Q: What does PBEsol ΔSCF on r2SCAN+rVV10 geometries give for a surface O atom (bonded to 2 H and Zn; donating an H bond to Br, donating an H bond to O; 0.6 Å above the adsorbate-free surface's top heavy atom) beside reacted HBr (split into Br (on Zn) and H (on O)) on hydroxylated wurtzite ZnO(0001), with 5.6 bridging OH per nm² (coverage 0.92 per nm²) (remark: its lab check passed, but had no case like this; the slab has an unscreened polarization field; the slab's own field lowers the top's lines by roughly 0.2 eV against the substrate's; other products may be lower)?
A: The O 1s core-level binding energy (CLBE, from the surface's pre-adsorption vacuum level, aligned to one measured peak) is 536.20 eV and the O 1s relative binding energy (substrate line set to zero) is 2.67 eV.

Task: estimate the PBEsol ΔSCF on r2SCAN+rVV10 geometries result for a surface O atom (bonded to H and Al, and to Al of the adsorbate; donating an H bond to O; 0.2 Å above the adsorbate-free surface's top heavy atom) beside the adsorbed product of the step O-AlEt2* + H2O → O-AlEt(OH)* + C2H6 (earlier: AlEt3 monomer binds at O-H and loses Et as C2H6) on hydroxyl-terminated α-Al2O3(0001) at a bridging OH coverage of 15.3 nm⁻² (coverage 0.73 × 10¹⁴ cm⁻²) (remark: its lab check passed, but had no case like this; the product may have lower forms).
Answer: O 1s core-level binding energy (CLBE, from the surface's pre-adsorption vacuum level, aligned to one measured peak) 536.17 eV and O 1s relative binding energy (substrate line set to zero) 1.83 eV